Computed values

Crystal  Symmetry  Functional  Result  observed
Ca3GaN  Pm-3m  r2SCAN  theoretical density 2.96 g/cm^3; decomposition energy (negative if stable) 49 meV per atom; E_coh per atom 3.48 eV/atom; DOS(EF) 0.61 per eV per atom  -
Te4O9  R-3  r2SCAN+rVV10  theoretical density 5.98 g/cm^3; decomposition energy (negative if stable) -6 meV per atom; E_coh per atom 3.84 eV/atom  density 5.9 g/cm³ (single crystal)
SiH  P-3m1  r2SCAN+rVV10  theoretical density 1.49 g/cm^3; decomposition energy (negative if stable) 49 meV per atom; E_coh per atom 3.53 eV/atom  -
ScMn2Ga5  I4/mmm  r2SCAN  theoretical density 6.73 g/cm^3; decomposition energy (negative if stable) 6 meV per atom; E_coh per atom 3.45 eV/atom; DOS(EF) 0.30 per eV per atom  -
MnPtF6  R-3  r2SCAN+U  theoretical density 5.71 g/cm^3; decomposition energy (negative if stable) -39 meV per atom  density 5.64 g/cm³ (LiSbF6 type, powder)
Sr2FeAlO6  Fm-3m  r2SCAN+U  theoretical density 5.44 g/cm^3; decomposition energy (negative if stable) 59 meV per atom; DOS(EF) 0.07 per eV per atom  -
W2B3  Imm2  r2SCAN  theoretical density 13.70 g/cm^3; decomposition energy (negative if stable) 73 meV per atom; E_coh per atom 7.20 eV/atom; DOS(EF) 0.25 per eV per atom  -
Mo15S19  P63/m  r2SCAN  theoretical density 4.81 g/cm^3; decomposition energy (negative if stable) 73 meV per atom; E_coh per atom 4.88 eV/atom; DOS(EF) 0.52 per eV per atom  -
BeWO4 (beryllium tungstate)  P2/c  r2SCAN  theoretical density 6.78 g/cm^3; decomposition energy (negative if stable) 138 meV per atom; E_coh per atom 6.25 eV/atom  -
BaS2 (barium disulfide)  C2/c  r2SCAN+rVV10  theoretical density 3.82 g/cm^3; decomposition energy (negative if stable) 6 meV per atom; E_coh per atom 4.48 eV/atom  density 3.84 g/cm³ (YbS2 type, single crystal, X-ray density, X-ray diffraction)
Ti2Ni  I4/mmm  r2SCAN  theoretical density 5.92 g/cm^3; decomposition energy (negative if stable) -10 meV per atom; E_coh per atom 4.95 eV/atom; DOS(EF) 0.67 per eV per atom  -
SrS2 (strontium disulfide)  I4/mcm  r2SCAN  theoretical density 3.49 g/cm^3; decomposition energy (negative if stable) 22 meV per atom; E_coh per atom 4.19 eV/atom  -
P2Cl4 (tetrachlorodiphosphine)  P-1  rev-vdW-DF2  theoretical density 2.07 g/cm^3; decomposition energy (negative if stable) 40 meV per atom  -
Cd2SnO4 (cadmium orthostannate)  Pbam  r2SCAN+rVV10  theoretical density 7.70 g/cm^3; decomposition energy (negative if stable) -18 meV per atom; E_coh per atom 4.12 eV/atom  -
Bi4As2Se3  P-3m1  optB86b-vdW  theoretical density 8.05 g/cm^3; decomposition energy (negative if stable) 25 meV per atom  -
Ca3Fe3(AsO4)4  P21/c  r2SCAN+U  theoretical density 3.94 g/cm^3; decomposition energy (negative if stable) 27 meV per atom  -